First-principles data

* single Zr atom on freestanding 1T-ZrS2 monolayer with one S vacancy in the top S layer, relaxed adsorption geometry, approach from above, periodic sheet of 47 atoms: HSE06+rVV10 on r²SCAN+rVV10 geometries highest occupied eigenvalue aligned to the electrostatic vacuum potential on the atom's side -5.07 eV, lowest unoccupied eigenvalue aligned to the electrostatic vacuum potential on the atom's side -4.45 eV
* single-layer NbOI2-type TaOFCl with F up and Cl down, optimized from a polar starting geometry: r²SCAN+rVV10 (remark: this method missed its lab check; it has no polar well) metal off-center displacement along the metal–oxygen chain axis 0.000 Å